Calculated properties

When Zr4O5N2 (space group C2/c) is calculated with r2SCAN, the net magnetization is 0.00 μB per atom.